Calculated properties

Within r²SCAN, the Sc-Co-Pt compound Sc₄CoPt₃ (I4/mmm, #139) is found to have a field gradient Vzz (Sc) of -0.85 ×10²¹ V/m², a field gradient's asymmetry (Sc) of 0.26, a quadrupole coupling size (Sc) of 4.54 MHz, a highest NQR line (Sc) of 0.966 MHz, a field gradient Vzz (Co) of -0.62 ×10²¹ V/m² and a field gradient's asymmetry (Co) of 0.00. Within r²SCAN, CmFeAsO (P4/nmm, #129) is found to have a field gradient Vzz (O) of 0.84 ×10²¹ V/m², a field gradient's asymmetry (O) of 0.82, a quadrupole coupling size (O) of 0.520 MHz and a highest NQR line (O) of 0.142 MHz. Within r2SCAN+rVV10, the cesium copper hafnium telluride Cs₂Cu₂HfTe₄ (C222, #21) is found to have a field gradient Vzz (Cs) of -4.66 ×10²¹ V/m², a field gradient's asymmetry (Cs) of 0.03, a quadrupole coupling size (Cs) of 0.386 MHz, a highest NQR line (Cs) of 0.083 MHz, a field gradient Vzz (Hf) of 5.89 ×10²¹ V/m² and a field gradient's asymmetry (Hf) of 0.01. the potassium thallium chromium chloride K₂Tl₂CrCl₆ (C2/m, #12) was studied in r2SCAN+U+rVV10, where its field gradient Vzz (Cr) equals -5.70 ×10²¹ V/m², its field gradient's asymmetry (Cr) equals 0.05, its quadrupole coupling size (Cr) equals 20.7 MHz and its highest NQR line (Cr) equals 10.3 MHz. Within r²SCAN, DyFe2Ge2 (I4/mmm) is found to have a field gradient Vzz (Fe) of -0.21 ×10²¹ V/m², a field gradient's asymmetry (Fe) of 0.00, a field gradient Vzz (Ge) of 6.54 ×10²¹ V/m², a field gradient's asymmetry (Ge) of 0.00, a quadrupole coupling size (Ge) of 31.0 MHz and a highest NQR line (Ge) of 5.16 MHz. Within r2SCAN+rVV10, the Cs-Rb-Zn-Bi compound Cs₂Rb₂ZnBi₂ (R-3m, #166) is found to have a field gradient Vzz (Bi) of 26.3 ×10²¹ V/m², a field gradient's asymmetry (Bi) of 0.00, a quadrupole coupling size (Bi) of 268 MHz and a highest NQR line (Bi) of 44.7 MHz. Within r²SCAN, the Mg-Fe-Zn compound MgFeZn (Imma, #74) is found to have a field gradient Vzz (Zn) of -7.68 ×10²¹ V/m², a field gradient's asymmetry (Zn) of 0.28, a quadrupole coupling size (Zn) of 22.6 MHz and a highest NQR line (Zn) of 6.69 MHz. Within r²SCAN, ScTiCu4Zn2 (P4/mmm) is found to have a field gradient Vzz (Sc) of -0.38 ×10²¹ V/m², a field gradient's asymmetry (Sc) of 0.00, a quadrupole coupling size (Sc) of 2.02 MHz, a highest NQR line (Sc) of 0.434 MHz, a field gradient Vzz (Ti) of 0.03 ×10²¹ V/m² and a field gradient Vzz (Cu) of 0.48 ×10²¹ V/m². Within r2SCAN+rVV10, KReCl6 (F-43m) is found to have a field gradient Vzz (K) of 0.00 ×10²¹ V/m², a field gradient Vzz (Re) of 0.00 ×10²¹ V/m², a field gradient Vzz (Cl) of 13.7 ×10²¹ V/m², a field gradient's asymmetry (Cl) of 0.21, a quadrupole coupling size (Cl) of 27.0 MHz and a highest NQR line (Cl) of 13.6 MHz. Within r2SCAN+U, MnW3(PO4)6 (R3) is found to have a field gradient Vzz (Mn) of 0.49 ×10²¹ V/m², a field gradient's asymmetry (Mn) of 0.00, a quadrupole coupling size (Mn) of 3.90 MHz and a highest NQR line (Mn) of 1.17 MHz. Within r²SCAN, the mercury zinc neptunium oxide HgZn₂NpO₆ (P-1, #2) is found to have a field gradient Vzz (Zn) of 5.90 ×10²¹ V/m², a field gradient's asymmetry (Zn) of 0.64, a quadrupole coupling size (Zn) of 17.4 MHz and a highest NQR line (Zn) of 4.89 MHz. Within r²SCAN, the La-Pd-Al-Sn compound LaPd₂AlSn (P4/nmm, #129) is found to have a field gradient Vzz (La) of 3.92 ×10²¹ V/m², a field gradient's asymmetry (La) of 0.00, a quadrupole coupling size (La) of 19.5 MHz, a highest NQR line (La) of 4.19 MHz, a field gradient Vzz (Al) of -1.23 ×10²¹ V/m² and a field gradient's asymmetry (Al) of 0.00.